- NbV3S12 (P1): rev-vdW-DF2 (remark: doubtful) energy of mixing ΔE_mix (reference states: NbS3 and VS3, both in space group P-1) 12.98 meV/atom